First-principles data

gadolinium-doped wurtzite AlN (8.33% of cation sites), (0001) film at -1% biaxial strain, one quasi-random Al44Gd4N48 cell, single domain | r2SCAN meta-GGA (remark: not checked against measurements) | C$_{11}$ 368 GPa | C$_{12}$ 149 GPa | C$_{13}$ 115 GPa | C$_{33}$ 356 GPa | C$_{44}$ 102 GPa
Mg and Si co-doped wurtzite GaN (8.33% and 8.33% of cation sites, respectively), (0001) film at -2% biaxial strain, one quasi-random Ga40Mg4Si4N48 cell, single domain | GGA-PBEsol (remark: not checked against measurements) | C$_{11}$ 365 GPa | C$_{12}$ 154 GPa | C$_{13}$ 101 GPa | C$_{33}$ 401 GPa | C$_{44}$ 84 GPa
polar orthorhombic (Pca21) ZrO2 with Mg on 3.12% of the cation sites and compensating vacancies on 1.56% of the O sites, (111) film at 0% biaxial strain, one quasi-random Zr31MgO63 cell, single domain, axis 1 the long one and 3 along the polarization as counted from fluorite | r²SCAN+rVV10 (remark: not checked against measurements) | C$_{11}$ 354 GPa | C$_{22}$ 375 GPa | C$_{33}$ 373 GPa | C$_{23}$ 124 GPa | C$_{13}$ 106 GPa | C$_{12}$ 137 GPa
wurtzite Al0.75Sc0.25N with Mg on 8.33% of the cation sites and Zr on 8.33% of the cation sites, stress-free, one quasi-random Al28Sc12Zr4Mg4N48 cell, single domain | HSE06 hybrid DFT (remark: not checked against measurements) | C$_{11}$ 295 GPa | C$_{12}$ 145 GPa | C$_{13}$ 132 GPa | C$_{33}$ 187 GPa | C$_{44}$ 101 GPa
charge-compensated La/Ge co-doped polar orthorhombic Hf$_{0.5}$Zr$_{0.5}$O$_{2}$ (Pca2_1) with La on 6.25% and Ge on 3.12% of cation sites and vacancies on 1.56% of O sites, stress-free, one quasi-random Zr15Hf14La2GeO63 cell, single domain, axis 1 the long one and 3 along the polarization as counted from fluorite | DFT-LDA (remark: not checked against measurements) | C$_{11}$ 350 GPa | C$_{22}$ 377 GPa | C$_{33}$ 372 GPa | C$_{23}$ 137 GPa | C$_{13}$ 130 GPa | C$_{12}$ 151 GPa
calcium-doped wurtzite ZnO (41.7% of cation sites), stress-free, one quasi-random Zn28Ca20O48 cell, single domain | r2SCAN meta-GGA (remark: not checked against measurements) | C$_{11}$ 153 GPa | C$_{12}$ 106 GPa | C$_{13}$ 93 GPa | C$_{33}$ 92 GPa | C$_{44}$ 38 GPa
aluminum-doped wurtzite Ga$_{0.75}$Sc$_{0.25}$N (50% of cation sites), stress-free, one quasi-random Al24Sc12Ga12N48 cell, single domain | r²SCAN+rVV10 (remark: not checked against measurements) | C$_{11}$ 322 GPa | C$_{12}$ 148 GPa | C$_{13}$ 126 GPa | C$_{33}$ 258 GPa | C$_{44}$ 96 GPa
polar orthorhombic ZrO$_{2}$ (space group 29) with a cation-site Si fraction of 6.25%, stress-free, one quasi-random Zr30Si2O64 cell, single domain, axis 1 the long one and 3 along the polarization as counted from fluorite | DFT-LDA (remark: not checked against measurements) | C$_{11}$ 332 GPa | C$_{22}$ 370 GPa | C$_{33}$ 379 GPa | C$_{23}$ 133 GPa | C$_{13}$ 117 GPa | C$_{12}$ 132 GPa
Mg and Ti co-doped wurtzite GaN (8.33% and 8.33% of cation sites, respectively), (0001) film at 0% biaxial strain, one quasi-random Ga40Mg4Ti4N48 cell, single domain | r2SCAN meta-GGA (remark: not checked against measurements) | C$_{11}$ 330 GPa | C$_{12}$ 132 GPa | C$_{13}$ 102 GPa | C$_{33}$ 338 GPa | C$_{44}$ 88 GPa
polar orthorhombic (Pca21) ZrO2 with Sc on 12.5% of the cation sites and F on 6.25% of the anion sites, stress-free, one quasi-random Zr28Sc4O60F4 cell, single domain, axis 1 the long one and 3 along the polarization as counted from fluorite | DFT-LDA (remark: not checked against measurements) | C$_{11}$ 388 GPa | C$_{22}$ 377 GPa | C$_{33}$ 371 GPa | C$_{23}$ 131 GPa | C$_{13}$ 122 GPa | C$_{12}$ 157 GPa
polar orthorhombic (Pca21) Hf0.5Zr0.5O2 with V on 6.25% of the cation sites and N on 3.12% of the anion sites, stress-free, one quasi-random Hf15Zr15V2O62N2 cell, single domain, axis 1 the long one and 3 along the polarization as counted from fluorite | HSE06 hybrid DFT (remark: not checked against measurements) | C$_{11}$ 286 GPa | C$_{22}$ 389 GPa | C$_{33}$ 386 GPa | C$_{23}$ 126 GPa | C$_{13}$ 79 GPa | C$_{12}$ 112 GPa
wurtzite Al0.75Sc0.25N with Zn on 18.8% of the cation sites and compensating vacancies on 6.25% of the N sites, stress-free, one quasi-random Al27Sc12Zn9N45 cell, single domain | GGA-PBEsol (remark: not checked against measurements) | C$_{11}$ 245 GPa | C$_{12}$ 125 GPa | C$_{13}$ 107 GPa | C$_{33}$ 167 GPa | C$_{44}$ 74 GPa
wurtzite Zn0.67Mg0.33O with Ce on 4.17% of the cation sites and compensating vacancies on 4.17% of the cation sites, stress-free, one quasi-random Zn28Mg16Ce2O48 cell, single domain | HSE06 hybrid DFT (remark: not checked against measurements) | C$_{11}$ 177 GPa | C$_{12}$ 100 GPa | C$_{13}$ 87 GPa | C$_{33}$ 149 GPa | C$_{44}$ 46 GPa
Zn$_{0.67}$Mg$_{0.33}$O in the wurtzite structure with 6.25% of its O atoms removed without charge compensation, stress-free, one quasi-random Zn32Mg16O45 cell, single domain | GGA-PBEsol (remark: not checked against measurements) | C$_{11}$ 186 GPa | C$_{12}$ 101 GPa | C$_{13}$ 89 GPa | C$_{33}$ 169 GPa | C$_{44}$ 43 GPa
wz-Al$_{0.75}$Sc$_{0.25}$N with Si and compensating vacancies on 6.25% and 2.08% of the cation lattice sites, respectively, (0001) film at +2% biaxial strain, one quasi-random Al32Sc12Si3N48 cell, single domain | DFT-LDA (remark: not checked against measurements) | C$_{11}$ 299 GPa | C$_{12}$ 133 GPa | C$_{13}$ 122 GPa | C$_{33}$ 165 GPa | C$_{44}$ 111 GPa
wurtzite GaN with Zn on 16.7% of the cation sites and Zr on 16.7% of the cation sites, stress-free, one quasi-random Ga32Zn8Zr8N48 cell, single domain | GGA-PBEsol (remark: not checked against measurements) | C$_{11}$ 278 GPa | C$_{12}$ 130 GPa | C$_{13}$ 111 GPa | C$_{33}$ 251 GPa | C$_{44}$ 71 GPa
polar orthorhombic (Pca21) ZrO$_{2}$ with La on 6.25% of the cation sites and Nb on 6.25% of the cation sites, stress-free, one quasi-random Zr28La2Nb2O64 cell, single domain, axis 1 the long one and 3 along the polarization as counted from fluorite | HSE06 hybrid DFT (remark: not checked against measurements) | C$_{11}$ 292 GPa | C$_{22}$ 379 GPa | C$_{33}$ 372 GPa | C$_{23}$ 127 GPa | C$_{13}$ 86 GPa | C$_{12}$ 113 GPa
boron-doped wurtzite Al$_{0.67}$Sc$_{0.33}$N (8.33% of cation sites), (0001) film at 0% biaxial strain, one quasi-random Al28Sc16B4N48 cell, single domain | DFT-LDA (remark: not checked against measurements) | C$_{11}$ 300 GPa | C$_{12}$ 159 GPa | C$_{13}$ 131 GPa | C$_{33}$ 177 GPa | C$_{44}$ 98 GPa
Pca2₁ HfO$_{2}$, (001) film at -3% biaxial strain, single domain, axis 1 the long one and 3 along the polarization as counted from fluorite | GGA-PBEsol (remark: not checked against measurements) | C$_{11}$ 491 GPa | C$_{22}$ 408 GPa | C$_{33}$ 438 GPa | C$_{23}$ 165 GPa | C$_{13}$ 157 GPa | C$_{12}$ 225 GPa
wurtzite AlN with Mg on 8.33% of the cation sites and Ti on 8.33% of the cation sites, (0001) film at 0% biaxial strain, one quasi-random Al40Mg4Ti4N48 cell, single domain | DFT-LDA (remark: not checked against measurements) | C$_{11}$ 358 GPa | C$_{12}$ 147 GPa | C$_{13}$ 122 GPa | C$_{33}$ 296 GPa | C$_{44}$ 106 GPa
polar orthorhombic (Pca21) Hf$_{0.5}$Zr$_{0.5}$O$_{2}$ with Ga on 12.5% of the cation sites and Nb on 12.5% of the cation sites, stress-free, one quasi-random Hf12Zr12Ga4Nb4O64 cell, single domain, axis 1 the long one and 3 along the polarization as counted from fluorite | DFT-LDA (remark: not checked against measurements) | C$_{11}$ 321 GPa | C$_{22}$ 365 GPa | C$_{33}$ 377 GPa | C$_{23}$ 129 GPa | C$_{13}$ 97 GPa | C$_{12}$ 120 GPa
polar orthorhombic (Pca21) HfO$_{2}$ with Gd on 6.25% of the cation sites and compensating vacancies on 1.56% of the O sites, (001) film at -1% biaxial strain, one quasi-random Hf30Gd2O63 cell, single domain, axis 1 the long one and 3 along the polarization as counted from fluorite | DFT-LDA (remark: not checked against measurements) | C$_{11}$ 433 GPa | C$_{22}$ 400 GPa | C$_{33}$ 404 GPa | C$_{23}$ 144 GPa | C$_{13}$ 146 GPa | C$_{12}$ 188 GPa
polar orthorhombic HfO$_{2}$ (space group 29) with a cation-site Ti fraction of 25%, stress-free, one quasi-random Hf24Ti8O64 cell, single domain, axis 1 the long one and 3 along the polarization as counted from fluorite | GGA-PBEsol (remark: not checked against measurements) | C$_{11}$ 272 GPa | C$_{22}$ 370 GPa | C$_{33}$ 367 GPa | C$_{23}$ 112 GPa | C$_{13}$ 66 GPa | C$_{12}$ 95 GPa
Sr and Si co-doped wurtzite AlN (12.5% and 12.5% of cation sites, respectively), stress-free, one quasi-random Al36Sr6Si6N48 cell, single domain | GGA-PBEsol (remark: not checked against measurements) | C$_{11}$ 287 GPa | C$_{12}$ 125 GPa | C$_{13}$ 99 GPa | C$_{33}$ 301 GPa | C$_{44}$ 84 GPa